Q: What does LDA give for the indium gallium oxide InGaO₃ (Pna2₁)?
A: The bulk modulus is 196 GPa.

Task: estimate the r2SCAN+rVV10 result for Ca₂Ag₂Bi₂Ge₂O₂H₂S₇ (P2₁/m).
Answer: density 5.20 g/cm³, energy above competing phases 95 meV/atom and cohesive energy 3.88 eV/atom

Task: estimate the r²SCAN result for the lanthanum yttrium iridium nitride LaY₂IrN (Cmcm).
Answer: volume 21.6 Å³/atom

Task: estimate the r2SCAN+rVV10 result for Al₄In₄NiZnF₃₀ (P1̄).
Answer: energy above competing phases 17 meV/atom and cohesive energy 4.57 eV/atom

Q: What does r²SCAN give for intermetallic Sc₆Pd₁₆Sn₇ (Fm3̄m)?
A: The volume is 18.3 Å³/atom.

Q: What does r²SCAN give for the barium calcium cobalt nitride BaCaCoN₂ (C2/m)?
A: The energy of formation is -0.66 eV/atom.

Q: What does HSE06 give for B2S2O9 (C2)?
A: The theoretical band gap is 9.10 eV.

Task: estimate the r2SCAN+rVV10 result for KNdCl4 (P4/mmm).
Answer: volume 27.8 Å³/atom

Q: What does r²SCAN give for the calcium lanthanum iron arsenide Ca₃LaFe₈As₈ (P4/mmm)?
A: The largest atomic moment is 2.80 μB and the lead of parallel spins over the best other order is -118 meV per magnetic atom.

Task: estimate the r²SCAN result for the (110) surface of sinoite (disilicon dinitride oxide).
Answer: ionization energy 6.92 eV

Q: What does r2SCAN+rVV10 give for the cesium neodymium selenide CsNdSe₂ (R3̄m)?
A: The density is 5.28 g/cm³ and the energy above competing phases is -118 meV/atom.

Task: estimate the r2SCAN, against HSE06's band edges result for interstitial H in BeAl4B2O10 (P21/c).
Answer: defect's donor level, below the conduction-band bottom 3.25 eV, defect's acceptor level, above the valence-band top 5.18 eV and defect's deepest level, from the nearer band edge 3.25 eV